At the DFT (LDA) level, a carbon atom occupying a nitrogen lattice site (C_{N}) (site 2 of 2) in Ga7N2P2As3 (P1, no. 1) (sublattice concentration 1/4) (remark: doubtful: it includes the strain energy of another functional's geometry) shows a substitutional energy of 2.21 eV. According to r2SCAN+rVV10, an indium atom occupying an aluminum lattice site (In_{Al}) (next to 4 Al and 8 Ta) in Ta5Al3 (Cmmm, no. 65) (sublattice concentration 1/12) has a substitutional energy of 0.86 eV.